DFT results

According to PBEsol, a single hafnium adatom supported on monolayer SnS₂ in the 1T phase (remark: the same calculation in r2SCAN+rVV10 missed its lab check on barriers) has a surface migration energy by the hopping mechanism, easiest direction of 0.805 eV.

According to RPBE, an isolated W adatom on 2 ML of pseudomorphic Ru on Ir(111) (remark: not checked against measurements; the added element's arrangement is assumed) has a surface migration energy by the hopping mechanism, easiest direction of 0.570 eV.

According to RPBE, a single Cr adatom on Ru(10-10) (remark: the same calculation in r2SCAN+rVV10 missed its lab check on barriers; the slab's magnetism may be an artefact) has a surface migration energy by the hopping mechanism, easiest direction of 0.150 eV and a second-lowest directional hopping barrier for surface diffusion of 0.869 eV.

At the PBEsol level, a N adatom on bare InAs(110) (remark: the same calculation in r2SCAN+rVV10 missed its lab check on barriers; the adatom is metastable, as it's lower once it enters or rearranges the surface; it may sink or react before it hops) shows a surface migration energy by the hopping mechanism, easiest direction of 0.802 eV.

At the r2SCAN+rVV10 level, a single Ge atom adsorbed on the distorted bare (100) surface of cubic TaN (remark: this method missed its lab check on barriers; the slab's magnetism may be an artefact; a soft, vacancy-free slab, unlike the real crystal) shows a surface migration energy by the hopping mechanism, easiest direction of 1.018 eV.

At the HSE06//r2SCAN+rVV10 level, an isolated N atom on a single MoTe₂ layer (remark: the same calculation in r2SCAN+rVV10 missed its lab check on barriers; the adatom is metastable, as it's lower once it enters or rearranges the surface; it may sink or react before it hops; the saddle lies beneath the surface) shows a surface migration energy by the hopping mechanism, easiest direction of 1.807 eV.

According to RPBE, a single Co adatom on Al(111) with Ta in a quarter of its top layer (remark: not checked against measurements; the adatom is metastable, as it's lower once it enters or rearranges the surface; functionals disagree on its spin; the added element's arrangement is assumed) has a surface migration energy by the hopping mechanism, easiest direction of 0.587 eV.

According to r2SCAN+rVV10, one adsorbed Nb atom on an Rh(100) substrate (remark: this method missed its lab check on barriers; the adatom is metastable, as it's lower once it enters or rearranges the surface; the program warned about an electronic state) has a surface migration energy by the hopping mechanism, easiest direction of 1.079 eV and an exchange diffusion barrier with a surface atom of 1.164 eV.

According to r2SCAN+rVV10, a single Nb adatom on Mo(100) (remark: this method missed its lab check on barriers; the slab's magnetism may be an artefact) has a surface migration energy by the hopping mechanism, easiest direction of 1.019 eV and an exchange diffusion barrier with a surface atom of 1.559 eV.

At the rev-vdW-DF2 level, a single N_ad on clean NiSi(010) (standard Pnma setting, b shorter than a and c) (remark: the same calculation in r2SCAN+rVV10 missed its lab check on barriers; probably depends on the cell's size; the thin slab distorts; the surface is metastable, as it has a lower form) shows a surface migration energy by the hopping mechanism, easiest direction of 1.577 eV and a second-lowest directional hopping barrier for surface diffusion of 2.131 eV.

At the r2SCAN+rVV10 level, one adsorbed Sn atom on an Ni(100) substrate (remark: this method missed its lab check on barriers) shows a surface migration energy by the hopping mechanism, easiest direction of 0.526 eV.

At the r2SCAN+rVV10 level, one adsorbed Si atom on an Cu(110) substrate (remark: this method missed its lab check on barriers) shows a surface migration energy by the hopping mechanism, easiest direction of 0.333 eV, a second-lowest directional hopping barrier for surface diffusion of 1.641 eV and an exchange diffusion barrier with a surface atom of 0.332 eV.